Calculated properties

According to RPBE ΔSCF on r2SCAN+rVV10 geometries, a C atom (bonded to N and 2 C, and to Mo of the surface; C-N 1.40 Å, C-C 1.41 to 1.45 Å, C-surface Mo 2.19 Å) of intact adsorbed benzotriazole on adsorbate-free Mo(110) (at a coverage of 0.89/nm²) (remark: its lab check passed, but had no case like this) has a core-level C 1s binding energy (from the Fermi level, calibrated to one measured line) of 285.38 eV.
At the scalar-relativistic LDA level, a free pair of neutral germanium and iodine atoms (lowest state found, referenced to the free atoms) (remark: not checked against measurements) shows an interaction energy (2.2 Å apart) of -3.234 eV.
At the r2SCAN ΔSCF on r2SCAN+rVV10 geometries level, an O atom (bonded to 3 Pt of the surface) of the adsorbed product of the step RuO4 → RuO3* + O* on bare Pt(111) (coverage 0.94 per nm²) (remark: not checked against measurements; the program warned about the relaxation's electronic state; the product may have lower forms) shows a core-level O 1s binding-energy shift (relative to O bonded to Ru in gaseous RuO4, after adding the adsorbate-free surface's work function) of -3.63 eV, an initial-state part of the O 1s shift (relative to O bonded to Ru in gaseous RuO4, after adding the adsorbate-free surface's work function) of 0.11 eV and a final-state (screening) part of the O 1s shift (relative to O bonded to Ru in gaseous RuO4, after adding the adsorbate-free surface's work function) of -3.74 eV.
According to B2GP-PLYP-D3(BJ)//ωB97X-D3(BJ), the EI fragmentation pathway ICl + e⁻ → I⁺ + Cl + 2e⁻ (gas phase) (remark: not checked against measurements) has a thermochemical threshold energy at 0 K of 12.23 eV.
According to PBEsol on HSE06 geometries, Cu replacing Si in quartz (silica) (P3₂21) (charge +1, spin 2, about C2 symmetry, nucleus: O with 2 Si at 1.61 to 1.62 Å, 4.01 Å from the atom with the most spin, mean of 2 alike) (remark: a lower, rearranged state exists) has an isotropic ¹⁷O hyperfine coupling a of -0.04 MHz, an axial ¹⁷O hyperfine coupling b (A∥ = a + 2b) of -1.59 MHz, a quadrupole coupling eQVzz/h of ¹⁷O of -4.88 MHz and a net spin on the atom (in its Voronoi cell) of 0.043 electrons.
At the GGA-PBEsol level, rutile TiO2 with 3 Ge for Ti in 8 formula units (one quasi-random cell, stress-free, space group C2/m, the ideal rutile cell's axes a ≤ b) (remark: the same calculation in r2SCAN+rVV10 missed its lab check; undoped rutile TiO2 comes out much too soft) shows a soft-mode frequency along a of 121 cm-1, a soft-mode frequency along b of 121 cm-1, a soft-mode frequency along c of 209 cm-1, a soft-mode share of the ionic permittivity along a of 0.26, a soft-mode share of the ionic permittivity along b of 0.26 and a soft-mode share of the ionic permittivity along c of 0.24.
According to scalar-relativistic r2SCAN, a free pair of neutral strontium and lutetium atoms (lowest-energy state found, zero impact parameter, as a function of c.m. collision energy) (remark: not checked against measurements) has a distance of closest approach (at 1000 eV) of 0.687 Å and a distance of closest approach (at 3000 eV) of 0.508 Å.
According to LAK on r2SCAN geometries, an In atom (bonded to 5 O; 3.22 Å from the defect) at interstitial H (charge -1; as a hydroxyl; nearest metals Zn at 2.5 Å, In at 2.6 Å, In at 2.6 Å, Ga at 2.7 Å and Zn at 2.9 Å) in amorphous In-Ga-Zn-O (In:Ga:Zn = 5:1:6) (remark: such values missed their lab check, which had only other elements; a learned potential made the glass; it may ionize in a larger cell; metals trap two of the electrons, and in HSE06 such forms are almost never as stable as charge +1) has a quadrupole coupling C_Q of ¹¹⁵In of 218 MHz.
According to rev-vdW-DF2, the Langmuir–Hinshelwood step WOF₄* + AlH₂* → WOF₃* + AlH₂F* on W(110) (remark: this method puts whole depositions too far uphill) has a reaction energy (each species adsorbed separately) of -1.76 eV.
At the r2SCAN+rVV10 level, a surface Si atom (bonded to 3 Co and 3 Si, and to C of the adsorbate; 0.1 Å below the adsorbate-free surface's top heavy atom) beside intact adsorbed Pt(MeCp)Me3 on Si-terminated bare CoSi₂(111) surface (outermost trilayer Si-Co-Si) (at a coverage of 0.91/nm²) shows a shortest bond length Si-Co of 2.27 Å, a longest bond length Si-Co of 2.29 Å, a shortest bond length Si-Si of 2.57 Å, a longest bond length Si-Si of 2.59 Å and a bond length Si-C (to the adsorbate) of 2.20 Å.
According to HSE06 on r2SCAN geometries, an In atom (bonded to 6 O; 2.82 Å from the defect) at interstitial H (charge -1; as a hydroxyl; nearest metals In at 2.7 Å, In at 2.8 Å, In at 2.8 Å, Ga at 2.8 Å and Ga at 2.9 Å) in low-density amorphous InGaZnO₄ (4.75 g/cm³) (remark: such values missed their lab check, which had only other elements; a learned potential made the glass; it may ionize in a larger cell; metals trap two of the electrons, and in HSE06 such forms are almost never as stable as charge +1; includes a lasting rearrangement of the glass) has a quadrupole coupling C_Q of ¹¹⁵In of 203 MHz.
According to GGA-PBEsol, O diffusion along the coherent interface of Rh(111) with Ru(0001) (commensurate 1:1 supercell, rotated 0°, with Ru strained -0.6%/-0.6%) (remark: the same calculation in r2SCAN missed its lab check; an idealized interface) has a segregation energy from its most stable site in bulk Rh (negative if bound) of -0.25 eV.
According to PBE0-D3(BJ)//ωB97X-D3(BJ), the gas-phase ion-pair formation e⁻ + Si(O)Me → SiMe⁺ + O⁻ + e⁻ (remark: not checked against measurements) has a thermochemical threshold energy at 0 K of 11.73 eV.
According to RPBE + defect scattering theory, the O interstitial in rhodium silicide (Rh₂Si) (Pnma) (remark: not checked against measurements) has a residual resistivity in the dilute limit (averaged over directions) of 49.4 μΩ cm per at.%.
According to r2SCAN + SOC + a Boltzmann size-effect model, C40 niobium disilicide (single-crystalline, specularity parameter p = 0, average over crystal orientations) (remark: not checked against measurements; its bulk resistivity comes from a calculation that missed its lab check) has a square-wire resistivity at 295 K (5 nm wide) of 76.2 μΩ cm, a square-wire resistivity at 295 K (10 nm wide) of 54.7 μΩ cm, a square-wire resistivity at 295 K (20 nm wide) of 43.9 μΩ cm and a square-wire resistivity at 295 K (50 nm wide) of 37.6 μΩ cm.
According to r2SCAN+rVV10 with HSE06 band edges + a hydrogenic model with r2SCAN's band mass, interstitial Mg in In3AlAs4 (P-43m) (an ordered alloy, in the growth that favours it most, with chemical potentials relative to the elements of -0.82 eV for Mg) (remark: a lower state may be missing; not checked against measurements) has a formation energy with Fermi level at valence band top (charge +1) of 0.75 eV and a formation energy with Fermi level at valence band top (charge 0) of 1.78 eV.
According to ωB97M-V/C-PCM//B3LYP-D4, the aqueous-phase reaction of F⁻ with Si(GeH₃)(SiH₃)(OH)-H (SiGe cluster model) that breaks the Si-H bond (associative pathway, 3 additional explicit waters, etchant concentration 1 mol/L) (remark: this method missed its lab check) has a Gibbs energy of the reactant complex relative to the separated reactants (25 °C) of 22.1 kJ/mol, a Gibbs energy of the first transition state relative to the separated reactants (Si-F forms, 25 °C) of 32.0 kJ/mol, a Gibbs energy of the first intermediate relative to the separated reactants (adduct, 25 °C) of 16.0 kJ/mol, a Gibbs energy of the second intermediate relative to the separated reactants (with the bond broken and a new group on the center, 25 °C) of 72.5 kJ/mol, a Gibbs energy of the third transition state relative to the separated reactants (2 H transfers, 25 °C) of 75.1 kJ/mol and a Gibbs energy of the product complex relative to the separated reactants (25 °C) of -47.7 kJ/mol.
At the r²SCAN level, an O atom (bonded to 1 Ga and 2 Zn; 3.94 Å from the defect) at interstitial H (charge +1; as a hydroxyl; nearest metals Zn at 2.4 Å, Zn at 2.6 Å, Zn at 2.6 Å, Zn at 2.6 Å and Zn at 2.7 Å) in a-GaZnO (Ga:Zn = 1:5) (remark: such values missed their lab check; a learned potential made the glass) shows a quadrupole coupling C_Q of ¹⁷O of 4.22 MHz and a field-gradient asymmetry η of 0.58.
At the ωB97M-V//ωB97X-D3(BJ) level, gaseous Ge(tBu)Cl2 (name: (tert-butyl)dichlorogermanium) (remark: not checked against measurements) shows an adiabatic electron affinity of 2.88 eV.
According to r²SCAN, copper replacing molybdenum at a (112)[11̄0] symmetrical tilt boundary in C11b MoSi₂ (solute coverage 4.89 atoms/nm²) has a shortest Cu-Si distance of 2.40 Å, a shortest Cu-Mo distance of 2.98 Å, a Bader charge of the Cu solute of -0.13 e and an expansion normal to the boundary, relative to the clean one of 0.01 Å.
At the binary-encounter-Bethe (BEB) theory on Hartree-Fock orbitals with an ωB97M-V threshold level, gaseous Nb(NH2)4 (name: tetraamidoniobium) (remark: not checked against measurements; Hartree-Fock's electronic state may differ from DFT's) shows a total electron-impact ionization cross section at 50 eV of 14.5 Å², a total electron-impact ionization cross section at 70 eV of 15.5 Å², a total electron-impact ionization cross section at 100 eV of 15.2 Å², a total electron-impact ionization cross section at 200 eV of 12.2 Å², a total electron-impact ionization cross section at 500 eV of 7.27 Å² and a total electron-impact ionization cross section at 1000 eV of 4.43 Å².
At the scalar-relativistic CCSD(T) level, an isolated pair of neutral B and Pd atoms (lowest electronic state found, head-on collision, by centre-of-mass energy) (remark: not checked against measurements) shows a distance of closest approach (at 3000 eV) of 0.245 Å.
According to r2SCAN+rVV10, the band of the O-H stretch of OH bonded to Hf (one mode per cell) at the reacting site before the step OH* + aniline → NHPh* + H2O on hydroxylated monoclinic HfO₂(1̄11) with terminal and bridging OH densities of 2.3 and 2.3 nm⁻² respectively (A_cell = 1.3 nm²) (remark: such values missed their lab check in r2SCAN+rVV10) has a harmonic wavenumber of 3809 cm-1, an anharmonic wavenumber (Morse estimate) of 3623 cm-1 and a harmonic wavenumber with D in place of H of 2772 cm-1.
At the scalar-relativistic r2SCAN level, a free pair of neutral phosphorus and rubidium atoms (energetically lowest electronic state obtained) shows an energy of the next electron configuration found above the lowest (2 Å apart) of 0.82 eV, an energy of the next electron configuration found above the lowest (2.2 Å apart) of 0.17 eV, an energy of the next electron configuration found above the lowest (2.4 Å apart) of 0.63 eV and an energy of the next electron configuration found above the lowest (2.6 Å apart) of 0.24 eV.
At the PBEsol ΔSCF on r2SCAN geometries level, interstitial F in wurtzite GaN (P63mc) (charge -1, atom: Ga with 4 N at 1.97 to 2.02 Å and 1 F at 1.98 Å, 2.0 Å from the defect) (remark: such values missed their lab check, which had only other elements) shows a core-level Ga 2p binding-energy shift (relative to the perfect crystal) of -0.52 eV.
According to HSE06 on r2SCAN+rVV10 geometries, polar HfO₂ (Pca2_1, No. 29) with 12.5% overall cation-site Y occupancy built up by successively filling adjacent cation layers parallel to the bc plane and 3.12% of the O positions left empty to compensate (polar–spacer layer exchange pathway, uniform ferroelectric switching in a Hf₂₈Y₄O₆₂ supercell at zero stress) has a calculated band gap (at the transition state) of 5.65 eV.
At the binary-encounter-Bethe (BEB) theory on Hartree-Fock orbitals with an ωB97M-V threshold level, gaseous SiCl3(OSiMe3) (name: trichloro(trimethylsiloxy)silane) (remark: not checked against measurements) shows a total electron-impact ionization cross section at 12 eV of 0.314 Å², a total electron-impact ionization cross section at 15 eV of 1.95 Å², a total electron-impact ionization cross section at 20 eV of 7.45 Å², a total electron-impact ionization cross section at 30 eV of 15.5 Å², a total electron-impact ionization cross section at 50 eV of 22.2 Å² and a total electron-impact ionization cross section at 70 eV of 23.7 Å².
At the a collision-limit estimate on CCSD(T)//PBE0-D3(BJ) level, the gas-phase reaction TeH(tBu) → TeH + tBu (remark: not checked against measurements; spin-orbit coupling is treated only roughly) shows a log10 of an upper bound on the high-pressure rate constant in s⁻¹ (200 °C) of -4.5, a log10 of an upper bound on the high-pressure rate constant in s⁻¹ (300 °C) of -0.6 and a log10 of an upper bound on the high-pressure rate constant in s⁻¹ (400 °C) of 2.2.
According to r2SCAN+rVV10, the etch step (*Ge)2(*SiH)SiH + H2O2(g) → (*Ge)2SiH(OH) + *SiH(OH) (H2O2 breaking the Si-Si dimer bond; Ge in place of two of the site's Si neighbours) on Si(100)-(2×1) slab fully H-capped at the dimers, one H per dimer atom (A = 1.18 nm² per surface cell) (remark: this method missed its lab check on barriers; a higher saddle may lie on the way; a lower path may exist; its electronic state is in doubt; other bonds change too; the etchant has already bound at the start; the saddle may be that of another motion) has an activation barrier (from an intermediate) of 1.94 eV and a transition-state energy (relative to the separated reactants) of 0.57 eV.
At the r2SCAN+rVV10 level, interstitial Ga inside the layer in free-standing monolayer GaS (remark: the same atoms are lower as another defect; such values missed their lab check) shows a transition level above valence band (+1/0) of 1.38 eV, a transition level below conduction band (+1/0) of 1.43 eV, a transition level relative to the vacuum level (+1/0) of -5.11 eV, a transition level above valence band (0/-1) of 2.00 eV, a transition level below conduction band (0/-1) of 0.80 eV and a transition level relative to the vacuum level (0/-1) of -4.49 eV.
According to rev-vdW-DF2, ScCl3 adsorbed on Al/Sc-terminated Al3Sc(111) precovered with 16.4 Al per nm² (1.16 nm² cell) (remark: the surface itself rearranges) has a net Bader charge on the adsorbate of -0.87 e, a work function change on adsorption of 0.24 eV and a highest harmonic wavenumber of the adsorbate of 284 cm-1.
According to LAK on r2SCAN geometries, heavily aluminum-doped 4H-SiC (P6_3mc) with 1.56% carbon-site substitution (7.6×10²⁰ cm⁻³) (r2SCAN cell dimensions of the dopant-free crystal, periodic neutral dopants, h site 4-fold coordinated by Si, local point group 3m, spin-orbit effects excluded) (remark: not checked against measurements; another form is close in energy, and other methods may prefer it) has a calculated mean energy of the majority-spin impurity band in the gap (above the valence band edge) of 1.01 eV, a calculated bottom of the majority-spin impurity band in the gap (above the valence band edge) of 0.76 eV, a calculated top of the majority-spin impurity band in the gap (above the valence band edge) of 1.23 eV, a filling of the majority-spin impurity band in the gap of 100 %, a share on Al of the majority-spin impurity band in the gap of 20 % and a share on Al's neighbors of the majority-spin impurity band in the gap of 30 %.